{"formula": "KCs2GeBr5", "sg": "Cmc2_1", "xc": "r2SCAN+rVV10", "average Bader volume per Cs atom [Å3]": 38.6, "average Bader volume per K atom [Å3]": 23.1, "average Bader volume per Ge atom [Å3]": 20.4, "average Bader volume per Br atom [Å3]": 41.7}
{"formula": "Sr7CaMnTi7O24", "sg": "R3m", "xc": "r2SCAN+U", "average Bader volume per Sr atom [Å3]": 15.4, "average Bader volume per Ca atom [Å3]": 12.3, "average Bader volume per Mn atom [Å3]": 6.6, "average Bader volume per Ti atom [Å3]": 6.6, "average Bader volume per O atom [Å3]": 12.4}
{"formula": "yttrium magnesium chromium oxide (Y4MgCr3O12)", "sg": "P-1", "xc": "r2SCAN+U", "average Bader volume per Y atom [Å3]": 12.0, "average Bader volume per Mg atom [Å3]": 4.4, "average Bader volume per Cr atom [Å3]": 7.2, "average Bader volume per O atom [Å3]": 12.1}
{"formula": "Au5In", "sg": "R32", "xc": "r2SCAN", "average Bader volume per Au atom [Å3]": 18.6, "average Bader volume per In atom [Å3]": 15.2}
{"formula": "C8H11ClCuN2O3S", "sg": "P-1", "xc": "r2SCAN+rVV10", "average Bader volume per N atom [Å3]": 11.3, "average Bader volume per H atom [Å3]": 5.5, "average Bader volume per Cu atom [Å3]": 10.5, "average Bader volume per C atom [Å3]": 9.7, "average Bader volume per O atom [Å3]": 16.6, "average Bader volume per S atom [Å3]": 5.1}
{"formula": "sodium titanium arsenide (Na8TiAs4)", "sg": "Fd-3m", "xc": "r2SCAN", "average Bader volume per Na atom [Å3]": 11.2, "average Bader volume per Ti atom [Å3]": 11.9, "average Bader volume per As atom [Å3]": 54.8}
{"formula": "sodium titanium vanadium oxide (Na3Ti2VO6)", "sg": "P-1", "xc": "r2SCAN+U", "average Bader volume per Na atom [Å3]": 7.6, "average Bader volume per Ti atom [Å3]": 7.7, "average Bader volume per V atom [Å3]": 9.5, "average Bader volume per O atom [Å3]": 13.6}
{"formula": "potassium cadmium palladium fluoride (K2CdPdF6)", "sg": "Fm-3m", "xc": "r2SCAN", "average Bader volume per K atom [Å3]": 20.8, "average Bader volume per Cd atom [Å3]": 13.5, "average Bader volume per Pd atom [Å3]": 14.3, "average Bader volume per F atom [Å3]": 15.6}